{"compound": "Sc2PtLi", "space_group": "Fm-3m", "system": "(110) surface, 7.0 Å film", "method": "PBE", "work function Φ [eV]": 3.56}
{"compound": "TaCu(11-20) surface", "space_group": "R-3m, rhombohedral", "system": "slab thickness = 7.0 Å", "method": "PBE", "work function Φ [eV]": 3.69}
{"compound": "MoReS4", "space_group": "Pm", "system": "sheet, 2 layers", "method": "LDA", "work function Φ [eV]": 4.66}
{"compound": "titanium(IV) selenide", "system": "Bi dopant on a Ti site in a sheet, 14.3% Bi substitution", "method": "optB88-vdW", "work function Φ [eV]": 5.78}
{"compound": "Ti5C2N3(100) surface", "space_group": "C2/m, monoclinic", "system": "slab thickness = 6.7 Å", "method": "optB88-vdW", "work function Φ [eV]": 3.53}
{"compound": "SrAl2Si2", "system": "(11-20)-oriented film, about 8 Å thick, orientation given in the ordered crystal's axes, with yttrium in place of the outermost strontium", "method": "PBEsol", "work function Φ [eV]": 3.90}
{"compound": "Fe2InSb", "space_group": "P21", "system": "(100) surface, 10.0 Å film", "method": "PBE", "work function Φ [eV]": 4.32}
{"compound": "CoAgAl2(110) surface", "space_group": "P4/mmm, tetragonal", "system": "slab thickness = 8.1 Å", "method": "PBEsol", "work function Φ [eV]": 4.80}
{"compound": "rock salt hafnium(IV) carbide(110) surface", "system": "slab thickness = 14.5 Å", "method": "PBE", "work function Φ [eV]": 3.57, "measured": "HfC (Fm-3m): work function 3.47 eV (298 K)"}
{"compound": "MgFeF4(100) surface", "space_group": "Cmmm, orthorhombic", "system": "slab thickness = 10.0 Å", "method": "WC", "work function Φ [eV]": 5.35}
{"compound": "Ag2CuSb(100) surface", "space_group": "Pmn21, orthorhombic", "system": "slab thickness = 9.2 Å", "method": "PBEsol", "work function Φ [eV]": 4.37}
{"compound": "ThPb", "space_group": "R-3m", "system": "(11-20) surface, 8.7 Å film", "method": "r2SCAN", "work function Φ [eV]": 3.16}